dissociation of adsorbed AlF2 into adsorbed AlF and F on Mo(110) by r2SCAN+rVV10//rev-vdW-DF2 (remark: this method puts whole depositions too far uphill) -> ΔrE for separately adsorbed species 0.11 eV
gas-phase CH3OH oxidative addition to the (acac)Rh fragment giving (acac)RhH(CH3O), acac: acetylacetonate by transition-state theory with Eckart tunneling on r2SCAN-D4//ωB97X-D3(BJ) (remark: the same calculation in ωB97M-V missed its lab check on rates; a ground state's spin is unsure; needs a change of spin, so may be far slower; may be far slower at low pressure) -> log10 of the singlet-channel high-pressure limiting rate coefficient in cm³ molecule⁻¹ s⁻¹ at 100 °C -9.4, log10 of the singlet-channel high-pressure limiting rate coefficient in cm³ molecule⁻¹ s⁻¹ at 200 °C -9.3, log10 of the singlet-channel high-pressure limiting rate coefficient in cm³ molecule⁻¹ s⁻¹ at 300 °C -9.6, log10 of the singlet-channel high-pressure limiting rate coefficient in cm³ molecule⁻¹ s⁻¹ at 400 °C -10.1
gaseous InMe2(OSiMe3), name: dimethyl(trimethylsiloxo)indium by ωB97M-V//ωB97X-D3(BJ) -> In 5p character of the added electron's orbital in the geometry-optimised anion 44 %, In 5s character of the added electron's orbital in the geometry-optimised anion 24 %, C 2p character of the added electron's orbital in the geometry-optimised anion 12 %, H 1s character of the added electron's orbital in the geometry-optimised anion 4 %, excess-electron MO fraction outside the free atoms' occupied AO shells (optimized anion) 8 %, rms radius of the added electron's orbital at the anion equilibrium geometry 2.2 Å
F⁻-mediated splitting of GeH(GeH3)(SiH3)-SiH3 (SiGe model cluster) at its Ge–Si bond under aqueous conditions, 3 additional explicit water molecules, 1 M etchant, direct pathway without an adduct, not the lowest path found by LC-ωPBE-D3(BJ)/SMD//B3LYP-D4 (remark: this method missed its lab check; rough, as a constrained structure stands in for a saddle; ωB97M-V's barriers for Ge and SiGe are far above those from measured etch rates) -> Gibbs free energy barrier at 25 °C (largest rise from the reactants or any preceding minimum) 196.3 kJ/mol
zinc-blende SiGe in F-43m, C on Si's site, an ordered alloy, charge 0, atom: Ge with 1 C at 2.10 Å and 3 Si at 2.44 to 2.45 Å, 2.1 Å from the defect by PBEsol ΔSCF on r2SCAN geometries (remark: such values missed their lab check; metastable, as the same atoms form a lower defect; one k-point can split like atoms by about 0.3 eV) -> change in germanium 2p binding energy from its perfect-crystal value 0.31 eV
TS for the gas-phase reaction of HCl with cyclo[OSiH2OSiH2] to give HOSiH2OSiH2Cl, singlet path; second reactant: a molecular model of a siloxane ring of two Si; surface modeled: silica by ωB97X-D3(BJ) -> length of the H-Cl bond being cleaved 1.66 Å, breaking-bond H-Cl MBO 0.44, length of the Si-O bond being cleaved 1.77 Å, breaking-bond Si-O MBO 0.80, length of the developing hydrogen–oxygen bond 1.12 Å, Mayer bond order (MBO) of the H–O bond being formed 0.53
Al(CH2CHCH2)(CH3)2 on the mixed aluminum/iridium-terminated IrAl (110) surface by optB88-vdW//rev-vdW-DF2 (remark: the same calculation in rev-vdW-DF2 missed its lab check on binding energies; some starts fell apart, so it may be short-lived) -> adsorption Gibbs free energy ΔG_ads(T, p) at T = 200 °C and p = 10 Pa, harmonic approximation -1.07 eV, adsorption Gibbs free energy ΔG_ads(T, p) at T = 300 °C and p = 10 Pa, harmonic approximation -0.75 eV, adsorption Gibbs free energy ΔG_ads(T, p) at T = 400 °C and p = 10 Pa, harmonic approximation -0.43 eV
t-phase HfO2 (P42/nmc) with 6.25% La (cation-site basis) and 1.56% compensating O vacancies (O-site basis), lattice-matched to the polar phase's (111) plane under 0% biaxial strain, own minimum-energy orientation, cation disorder from a single Hf30La2O63 SQS by r2SCAN+rVV10 (remark: this method missed its lab check; the tetragonal cell is distorted, and is tetragonal only on average) -> mean static dielectric constant at fixed strain 31.2, static permittivity normal to the film at fixed strain, with its fourfold axis at about 55° to the film's normal 33.1, smallest eigenvalue of the static εr tensor at zero strain change 22.8, median principal value of the static relative permittivity tensor, constant strain 29.6, largest principal static relative permittivity ε^S 41.3
pristine Cu(111), reaction [C6H5S]* + Hf(NMe2)4 → NMe2* + [C6H5S]Hf(NMe2)3 (Hf(NMe2)4 = tetrakis(dimethylamido)hafnium) at a full inhibitor layer of benzenethiol (bound by PhSH → C6H5S* + ½ H2; 5.4 per nm²), 1.48 nm² surface unit cell, gas-phase pressure of 10 Pa by transition-state theory on r2SCAN+rVV10 (remark: not checked against measurements; a lower path may exist; an inhibitor lifts off the surface, over an unknown barrier; from a constrained structure, not a true saddle; the final products' energy is unknown; with estimated vibrations) -> log10 of net reaction events per site per second at 150 °C, disregarding competing reactions -123.9, log10 of net reaction events per site per second at 250 °C, disregarding competing reactions -101.3, log10 of net reaction events per site per second at 350 °C, disregarding competing reactions -85.9
Ga-As hydrolysis step in acidic wet etching of GaAs (modeled by the Ga(OH)2(H2O)-AsH2 cluster) with aqueous H3O⁺, reactants plus 3 explicit H2O, etchant conc. 1 M, hydrolysis route by ωB97M-V/SMD//B3LYP-D4 (remark: this method missed its lab check; includes the metal's uptake of water; the metal may hold too few waters) -> reactant-complex free energy at 25 °C, referenced to the free reactants -10.9 kJ/mol, Gibbs free energy change from the isolated reactants to the first transition state, which involves hydrogen transfer, at 25 °C 62.3 kJ/mol, free-energy change at 25 °C from the separated reactants to the intermediate with the bond unbroken and no new group besides water on the metal 14.0 kJ/mol, relative Gibbs energy of the post-reaction complex (25 °C, separated reactants as zero) 3.8 kJ/mol
cubic Li2AgAl intermetallic in F-43m, cubic, at the r2SCAN equilibrium geometry by r2SCAN + Boltzmann transport with a constant mean free path (remark: not checked against measurements) -> [ρ(B) − ρ(0)]/ρ(0) (orbital, B ⊥ J, mean of three axes, Bλ = 100 T nm) 0.47 %, [ρ(B) − ρ(0)]/ρ(0) (orbital, B ⊥ J, mean of three axes, Bλ = 1000 T nm) 17 %, longitudinal orbital MR ratio [ρ(B) − ρ(0)]/ρ(0) at Bℓ = 100 T nm, three-axis mean 0.25 %, longitudinal orbital MR ratio [ρ(B) − ρ(0)]/ρ(0) at Bℓ = 1000 T nm, three-axis mean 8.6 %
cyclic surface species [C(C(C)(CH2))CHCHC(CO)CHCH] on Ru(10-11) by r2SCAN+rVV10//rev-vdW-DF2 (remark: the same calculation in rev-vdW-DF2 missed its lab check) -> ΔE_form with CH4, H2O and H2 gases as the energy reference 8.87 eV